transition-state theory on HSE06-D3(BJ)//r2SCAN+rVV10 (no better than guessing on published processes) predicts that the initial uptake of SiHCl3 with no inhibitor on bare Si(100), with buckled dimers (p(2×2)) versus amorphous Si3N4 with 4.3 NH2 and 4.3 NH per nm² (precursor at 10 Pa) (remark: r2SCAN+rVV10 missed its lab check on sticking probabilities; first steps on ideal surfaces, not a film's selectivity; one patch of a glass that a learned potential made; the slab has a lower form; this approach missed its lab check on selectivity; uptake on Si3N4 may be too low) has a log10 S at 400 °C (S being the uptake rate on bare Si divided by that on Si3N4) of 1.2, a log10 S at 500 °C (S being the uptake rate on bare Si divided by that on Si3N4) of 1.1 and a log10 S at 600 °C (S being the uptake rate on bare Si divided by that on Si3N4) of 0.9.